Simulation summary

compound & symmetry & method & mean atomic volume [Å³ per atom] \\
\hline
monoclinic Ag2PtBa4 & C2/m & MACE-MPA-0 (machine-learned potential) & 40.8 \\
tetragonal HfSc2Ge2 & P4/mbm & PET-OMAD-S (machine-learned potential) & 19.0 \\
tetragonal Cr4W & I4/m & MACE-MPA-0 (machine-learned potential) & 12.8 \\
monoclinic CdMg5Se6 & C2/m & r2SCAN & 20.9 \\
HfZrO & P3m1 & MACE-MPA-0 (machine-learned potential) & 15.8 \\
BaTl2W2O8 & R-3m & HSE06 & 18.9 \\
orthorhombic In2IrSr & Cmcm & MACE-MPA-0 (machine-learned potential) & 24.9 \\
monoclinic Al5GaAs4Sb2 & Cm & r2SCAN & 25.0 \\
tetragonal AlCoTi & I4mm & r2SCAN & 13.4 \\
monoclinic Sn2S2SeTe & Pm & r²SCAN+D3(BJ) & 26.2 \\
trigonal AlAu6La2 & P-3m1 & PBEsol & 20.9 \\
tetragonal TiNH & P4/nmm & r2SCAN & 9.5 \\